Simulation summary

Al2HfN2 in #166 by HSE06+D3(BJ) -> calculated VBM–CBM gap 0.00 eV
BaTiP2 in #166 by r2SCAN (remark: without LO-TO splitting) -> highest phonon wavenumber at q = 0 (without LO–TO splitting) 308 cm-1
Mo2P3 in #187 by WC -> DOS within ~0.2 eV of EF 0.222 states/eV per atom
KNa2YCl6 in #146 by TASK -> calculated VBM–CBM gap 7.15 eV
PbGe2Si5 in #121 by AM05 -> softest optical mode frequency at q = 0 (negative if unstable) 70.03 cm-1
TiRu5 in #189 by rev-vdW-DF2 -> DOS within ~0.2 eV of EF 1.232 states/eV per atom
InGaAl2Sb4 in Cm by LDA -> ΔHf -0.13 eV atom⁻¹
double perovskite Sr2AlTaO6 in #225 by LDA -> softest optical mode frequency at q = 0 (negative if unstable) -63.33 cm-1
GaNbO4 in #82 by GW (G0W0@HSE06) -> calculated lowest direct bandgap 7.570 eV
MgHf2Zr in #99 by PBEsol -> average volume per atom 21.9 A^3/atom
PdIn2 in #140, +0.8% biaxial strain in the (100) plane by MACE-MPA-0 (machine-learned potential) -> strain energy per atom 0.749 meV/atom, average in-plane stress (tensile positive) 0.702 GPa
CsKCd2Cl4Br2 in #139 by GAM -> ΔHf -1.41 eV atom⁻¹
Cd2HgS3 in #186 by evGW0@r2SCAN -> calculated lowest direct bandgap 1.331 eV
HfTa2Al4 in #139 by HSE06 -> calculated VBM–CBM gap 0.00 eV
wurtzite AlN in P63mc, +0.5% uniaxial strain along [0001] by r2SCAN -> strain energy per atom 0.281 meV/atom, σ_uniaxial (tensile > 0) 1.737 GPa
SrNiCuZn in R3m by SCAN -> average volume per atom 19.6 A^3/atom